{"formula": "orthorhombic TlCu2NbS4", "sg": "Ama2", "xc": "r2SCANh", "V/N [Å³ per atom]": 24}